DFT results

Formula, Space group, Theory, Formation enthalpy [eV/atom], observed
Sc2NiAs2, P63mc, r2SCAN meta-GGA, -1.28, -
Li13Co6FeO20, Cm, r2SCAN+U, -1.69, -
TlMgVO4, P1, r2SCAN meta-GGA, -2.37, -
Cs7Co2O6(O2)2, Cm, r2SCAN+U, -1.26, -
NaAlH4, I-4, DFT (PBE), -0.11, NaAlH4 (I41/a): formation enthalpy -115.5 kJ/mol (298 K)
Rb4Sn, Im-3m, r2SCAN meta-GGA, -0.03, -
CsNi2F6, Fd-3m, r2SCAN+U, -2.37, -
LiCa3Mg, R3m, r2SCAN+rVV10, -0.01, -